DFT results

When ordered Ga0.75Al0.25P0.5Sb0.5 in Pmm2, no. 25 is calculated with r2SCAN+D3(BJ), the harmonic average of the effective mass of holes over crystal directions is 0.164 m_e.
When VWC2 in Pmm2 (on the lattice of TaWC2) is calculated with AM05, the mean density of states in a window of roughly ±0.2 eV centred on EF is 0.856 states/eV per atom and the average band velocity magnitude at EF is 2.599 10⁵ m/s.
When MgAg2SnSe4 in C2/m, no. 12 is calculated with PBE, the cell parameter a is 13.25 angstrom, the b-axis lattice constant is 3.958 angstrom, the lattice parameter c is 6.921 angstrom, the calculated density is 6.223 g/cm3, the avg. NN distance rNN is 2.758 angstrom and the β angle of the conventional unit cell is 97.27 deg.
We ran PBE on Mg2LaSbO6 in R-3 and found that its volume is 13.6 Å³/atom.
When wurtzite zinc sulfide ((0001) in-plane biaxial strain of -2.4%) is calculated with revPBE, the energy relative to the unstrained structure is 10.39 meV/atom and the average in-plane stress (tensile positive) is -3.355 GPa.
When Pb2ZrSnO6 in I4mm, no. 107 ((001) in-plane biaxial strain of +0.5%) is calculated with MACE-MPA-0 (machine-learned potential), the volume is 14.8 Å³/atom.
We ran PBE on B3Al2Sb5 in I-4m2 and found that its volume is 22.8 Å³/atom.
When Hg2PH in R3m, no. 160 (at the lattice parameters of Hg2PF) is calculated with PBEsol, the mean density of states in a window of roughly ±0.2 eV centred on EF is 0.369 states/eV per atom and the average band velocity magnitude at EF is 4.673 10⁵ m/s.